Simulation summary

Crystal, Symmetry, System, Theory, Work function φ [eV]
cubic Sc2Ir6B(110) slab, "Fm-3m, cubic", -, GGA-PBEsol, 4.63
IrPt4, R-3m, (01-15) surface, r²SCAN, 5.70
TiCrC2, R-3m, "(10-14) surface, no spin", GGA-PBEsol, 4.15
tetragonal TcIr4(120) slab, "I4/m, tetragonal", -, r²SCAN, 4.69
tetragonal Zr6Sn2O(101) slab, "P4/mnc, tetragonal", -, GGA-PBEsol, 4.12
hexagonal Lu2Se(20-21) slab, "P63/mmc, hexagonal", -, r2SCAN+rVV10, 3.87
monoclinic Nb3Rh7(310) slab, "C2/m, monoclinic", -, r²SCAN, 4.54
rhombohedral Tb2RhAl3(11-23) slab, "R-3m, rhombohedral", -, r²SCAN, 3.57
Fe5B2, Cmmm, (131) surface, r2SCAN+rVV10, 4.46
tetragonal ThMg(102) slab, "P4/nmm, tetragonal", -, GGA-PBEsol, 3.69
triclinic Hg8Bi(110) slab, "P-1, triclinic", -, r2SCAN+rVV10, 4.30
monoclinic Sr3AgZn(10-1) slab, "P21/m, monoclinic", -, r²SCAN, 2.76
hexagonal CaAuP(10-13) slab, "P63/mmc, hexagonal", -, r²SCAN, 2.81
tetragonal Zr4CuP(310) slab, "P4/mcc, tetragonal", -, r²SCAN, 3.62
hexagonal YHf3N4(10-10) slab, "P63/mmc, hexagonal", -, r²SCAN, 2.96
monoclinic HfZr4O(21-1) slab, "C2/c, monoclinic", -, r²SCAN, 3.31
Li2Ca2Cu15, R-3m, (01-12) surface, r²SCAN, 3.58
tetragonal trimanganese silicide(110) slab, "I-4, tetragonal", -, r²SCAN, 4.19
orthorhombic Ti3GeC(130) slab, "Cmcm, orthorhombic", -, r²SCAN, 4.20
YTiN2, R-3m, (10-14) surface, r²SCAN, 2.01
rhombohedral V3Mo3Si2(01-12) slab, "R32, rhombohedral", -, r²SCAN, 4.59
tetragonal Nb3Al2(211) slab, "P4/mbm, tetragonal", -, r²SCAN, 4.40
hexagonal GdCo3ZnB(10-11) slab, "P6/mmm, hexagonal", -, r²SCAN, 3.80
L12 PdCu3(211) slab, -, -, r²SCAN, 4.60